DFT results

Compound & Symmetry & Case & Method & Remark & Result \\
\hline
amorphous Hf2Si2O5N2 & - & reaction Si-N + H2O → Si-OH + H-N of one molecule with one Si-N bond, at one 1.69 Å bond picked as typical, with the attacked Si bonded to 3 O and 1 N, and the leaving N to 2 Si and 1 Hf at angles of 121° and 139° to the bond & rev-vdW-DF2 on r2SCAN+rVV10 geometries & not checked against measurements; a learned potential made the glass; other bonds change too; the search is unsure in glasses with a metal & energy of the unreacted molecule adjacent to the bond vs. the isolated molecule and guest-free glass -0.16 eV \\
gaseous Zr(SMe)4 & - & - & PBE0-D3(BJ) & - & molecular dipole 1.06 D; energy of the highest-lying occupied molecular orbital -6.85 eV; computed HOMO/LUMO gap, ΔE$_{H}$-L 4.92 eV; ZPE correction to the electronic energy 407.3 kJ mol⁻¹; standard molar entropy at 298 K 572 J/(mol K); wavenumber of the strongest IR-active mode in the harmonic approximation 400 cm⁻¹ \\
solid Zr(C17H33N2Si2)(Me) (C17H33N2Si2 has SMILES CC(C)(C)[N-][Si](C)(C)c1ccc[c-]1[Si](C)(C)[N-]C(C)(C)C) & - & molecular crystal, space group P21/c, Z = 4 in the primitive cell & r2SCAN+rVV10//rev-vdW-DF2 & the same calculation in rev-vdW-DF2 missed its lab check on differences between like compounds & static sublimation energy without vibrational contributions 127.0 kJ mol⁻¹; enthalpy of sublimation at 298 K, estimated as the static sublimation energy minus 2RT 122.1 kJ mol⁻¹ \\
bare Ru(0001) surface & - & (cyclopentadienyl)trimethoxohafnium adsorbed on a full inhibitor layer of aniline (bound by aniline → C6H6N* + ½ H2; 1.9 per nm²), 1.57 nm² supercell & r2SCAN+rVV10 & not checked against measurements & adsorption energy for molecular (undissociated) adsorption, negative if favorable -1.18 eV \\
the gas-phase ion-pair formation e⁻ + SiCl3(StBu) → SiCl3⁻ + StBu⁺ (rearranged) + e⁻ & - & - & ωB97M-V//ωB97X-D3(BJ) & not checked against measurements & reaction threshold energy from thermochemistry at 0 K 7.08 eV \\
low-density amorphous InGaZnO$_{4}$ (5.24 g/cm³) & - & In atom (bonded to 5 O; 3.96 Å from the defect) at an O vacancy holding one H (charge -1; as H on metal; the missing O was bonded to 1 In, 1 Ga and 1 Zn; nearest metals In at 1.5 Å, Ga at 1.7 Å, Zn at 1.9 Å, Zn at 3.4 Å and Zn at 3.4 Å) & HSE06 on r2SCAN geometries & such values missed their lab check, which had only other elements; a learned potential made the glass; metals trap two of the electrons, and in HSE06 such forms are almost never as stable as charge +1 & C_Q(¹¹⁵In) -174 MHz \\
a-In–Ga–Zn–O with cation ratio In:Ga:Zn = 3:2:1 & - & O atom (bonded to 4 In; 3.88 Å from the defect) at an O vacancy holding one H (charge -1; as H on metal; the missing O was bonded to 2 In and 2 Ga; nearest metals Ga at 2.0 Å, In at 2.1 Å, In at 2.2 Å, Ga at 2.2 Å and In at 3.5 Å) & HSE06 on r2SCAN geometries & such values missed their lab check; a learned potential made the glass; metals trap two of the electrons, and in HSE06 such forms are almost never as stable as charge +1 & ¹⁷O quadrupolar coupling constant C_Q 1.70 MHz \\
bcc Mo(110) / one sheet of h-BN / bcc Mo(110) junction & - & bottom→top, matched at 7:9:7 surface cells, ≤ 1.3% strain, relative twists 6° then 6° between adjacent close-packed rows, zigzag edge direction of the sheet & r2SCAN+rVV10 & the same calculation in r2SCAN missed its lab check; an idealized interface; a layer is distorted or partly rebuilt & work of adhesion (between the h-BN and the upper Mo) 1.35 J/m² \\
YPt2Si & Pnma & r2SCAN structure, axes c < b < a & PBEsol + Boltzmann transport with a constant relaxation time & the same calculation in r2SCAN missed its lab check on Hall coefficients for a constant mean free path & 295 K ordinary Hall coeff. (low field, B along a, − for electrons, + for holes) -5.67 ×10⁻¹⁰ m³/C; 295 K ordinary Hall coeff. (low field, B along b, − for electrons, + for holes) -4.11 ×10⁻¹⁰ m³/C; R$_{H}$ (ordinary, B → 0, B ∥ c, T = 295 K, negative if electron-like) -5.05 ×10⁻¹⁰ m³/C; directionally averaged low-field Hall coefficient R$_{0}$ at T = 295 K -4.94 ×10⁻¹⁰ m³/C \\
InGaZnO$_{4}$ (R3m) containing 3.1×10²¹ cm⁻³ of Si_In defects (25% of In sites) & - & layered Ga/Zn ordering, periodically repeated neutral impurities, r2SCAN lattice of the pure host crystal, spin-orbit coupling not included & HSE06 on r2SCAN geometries & not checked against measurements & Fermi energy above the conduction band edge for jellium doping of the pure host to the same electron density 2.116 eV \\
Ti(C$_{6}$H$_{6}$)$_{2}$/TiSi(210) adsorption system (Si-terminated surface, crystal axes chosen so that b < c < a) & - & - & optB88-vdW//rev-vdW-DF2 & the same calculation in rev-vdW-DF2 missed its lab check on binding energies & adsorption Gibbs free energy ΔG$_{ads}$(T, p) at T = 200 °C and p = 10 Pa, harmonic approximation 0.16 eV; adsorption Gibbs free energy ΔG$_{ads}$(T, p) at T = 300 °C and p = 10 Pa, harmonic approximation 0.42 eV; adsorption Gibbs free energy ΔG$_{ads}$(T, p) at T = 400 °C and p = 10 Pa, harmonic approximation 0.66 eV \\
Ti-Ni-In compound Ti$_{2}$Ni$_{2}$In & P4$_{2}$/mnm & structure optimized with r2SCAN & r2SCAN + spin-orbit coupling + Boltzmann transport with a constant relaxation time & the same calculation in r2SCAN missed its lab check on Hall coefficients for a constant mean free path; so anisotropic that a polycrystal's value can lie far from the mean & 295 K ordinary Hall coeff. (low field, B along a, − for electrons, + for holes) 3.89 ×10⁻¹⁰ m³/C; R$_{H}$ (ordinary, B → 0, B ∥ c, T = 295 K, negative if electron-like) 7.56 ×10⁻¹⁰ m³/C; directionally averaged low-field Hall coefficient R$_{0}$ at T = 295 K 5.11 ×10⁻¹⁰ m³/C \\
dissociation of adsorbed CH$_{3}$N(CH)CH$_{2}$CH$_{2}$N(CH$_{3}$)CH$_{3}$ into adsorbed CH$_{3}$N(CH)CH$_{2}$CH$_{2}$N(CH$_{2}$)CH$_{3}$ and H on the Al/Co-terminated CoAl(110) surface & - & - & RPBE//rev-vdW-DF2 & not checked against measurements & ΔE$_{r}$ (each adsorbed species calculated separately) 0.36 eV \\
In_Si defect in the topmost plane of the Si-terminated (011) surface of PtSi & - & b < a < c setting & rev-vdW-DF2 & this method missed its lab check on pure metals & formation energy of substitutional In at the Si site relative to InH$_{3}$(g) − 3/2 H$_{2}$(g) and Si(s) -2.43 eV; segregation energy ΔE$_{seg}$ referenced to a like site 5.1 Å beneath the surface (negative values favour this site) -0.98 eV \\
a-In–Ga–Zn–O with cation ratio In:Ga:Zn = 10:1:1 & - & O atom (neighbours Zn at 1.94 Å (which has 4 O), Ga at 1.99 Å (5 O), In at 2.19 Å (6 O), In at 2.37 Å (6 O); 1.52 Å from the defect) at an O vacancy (charge +2; the missing O was bonded to 3 In and 1 Zn; nearest metals Zn at 2.1 Å, In at 2.2 Å, In at 2.3 Å, In at 2.3 Å and Ga at 3.4 Å), spectrum broadened by 1 eV, photon energies calibrated using the experimental ZnO peak & LAK with a full core hole on r2SCAN geometries & not checked against measurements; a learned potential made the glass & oxygen K-edge photoabsorption cross section at peak 1 of 2 1.45 Mb; O K-edge absorption cross section at the 2nd of 2 peaks 0.62 Mb \\
phosphosilicate glass (PSG) with P:Si = 1:8 (Si$_{32}$P$_{4}$O$_{74}$ model) & - & reaction P-O + H2 → P-H + H-O of one molecule with one P-O bond, at one 1.58 Å bond selected for low product energy, attacked P coordinated by 4 O, leaving O by 1 P and 1 Si, P–O–Si angle 147° & rev-vdW-DF2 on r2SCAN+rVV10 geometries & the same calculation in r2SCAN+rVV10 missed its lab check on reaction energies; the glass is a bond-switching model & ΔE$_{r}$ with respect to the isolated gas molecule and the empty glass host (exothermic if < 0) -0.09 eV \\
Si(100)-(2×1)-H with singly H-terminated dimer atoms & - & reaction Si-H* + Hf(OMe)4 → Si-Hf(OMe)3* + MeOH (ligand exchange on a hydrogen-ended surface), 1.18 nm² surface cell & rev-vdW-DF2//r2SCAN+rVV10 & not checked against measurements & adsorption energy prior to reaction, negative for binding -0.43 eV; energy of reaction between isolated reactants and isolated products 0.72 eV; reaction energy from separated reactants to adsorbed products, before desorption -0.02 eV; E$_{des}$ (product) 0.74 eV \\
Pt & Fm$\bar{3}$m & V_Pt at the coherent (111) twin interface & r2SCAN meta-GGA & - & defect relaxation volume away from the fault, in the bulk-like region -6.9 Å^3 \\
β-N$_{4}$Si$_{3}$ & P6$_{3}$/m & vanadium replacing Si, net magnetization 1 μB (q = 0), 2 μB (q = -1) & DD-r2SCAN & such values missed their lab check & relaxation energy in charge state 0, from the equilibrium geometry of charge state -1 0.83 eV; Huang–Rhys factor for lattice relaxation after the charge-state change -1 → 0, evaluated in charge state 0 10; 1D effective phonon energy ħΩ, charge 0, 0/-1 CCD 73 meV; relaxation energy in charge state -1, from the equilibrium geometry of charge state 0 0.85 eV; Huang–Rhys factor for lattice relaxation after the charge-state change 0 → -1, evaluated in charge state -1 11; 1D effective phonon energy ħΩ, charge -1, 0/-1 CCD 71 meV \\
gaseous ZrCl2(NHtBu) & - & name: (tert-butylamido)dichlorozirconium & ωB97M-V//ωB97X-D3(BJ) & not checked against measurements & adiabatic electron affinity EA_ad 0.86 eV \\
gas-phase dissociative electron attachment e⁻ + Ti(tBu)Cl3 → Ti(tBu)Cl2⁻ (rearranged) + Cl & - & - & PBE0-D3(BJ)//ωB97X-D3(BJ) & not checked against measurements & reaction threshold energy from thermochemistry at 0 K 2.81 eV \\
α-In$_{2}$Se$_{3}$/α-In$_{2}$Se$_{3}$ bilayer (top layer fourfold side down, bottom layer fourfold side up, stacking AcBbA BcCaB) & - & stacking written from the bottom layer up, anion sites capitalized & optB86b-vdW & not checked against measurements; a layer's own planes slip at some shifts, so it may keep its form only by symmetry; sensitive to the choice of valence shells & spacing of the atomic planes bounding the van der Waals gap 3.034 Å \\
an isolated pair of neutral Tc and Os atoms & - & lowest electronic state found, relative to the separate atoms & scalar-relativistic LDA & not checked against measurements & pair potential V(r) at r = 0.8 Å 650.2 eV; pair potential V(r) at r = 0.9 Å 380.6 eV; pair potential V(r) at r = 1 Å 224.6 eV \\
LuCoGe$_{2}$ (lutetium cobalt germanide) & Cmcm & relaxed using the r2SCAN functional, a the shortest axis and b the longest & r2SCAN meta-GGA & - & ballistic conductance per unit area across the (001) plane 0.728 ×10¹⁵ S/m²; ballistic conductance per unit area across the (100) plane 0.611 ×10¹⁵ S/m²; ballistic conductance per unit area across the (010) plane 0.302 ×10¹⁵ S/m²; ballistic conductance per unit area across the (110) plane 0.600 ×10¹⁵ S/m²; ballistic conductance per unit area across the (101) plane 0.685 ×10¹⁵ S/m²; ballistic conductance per unit area across the (011) plane 0.713 ×10¹⁵ S/m² \\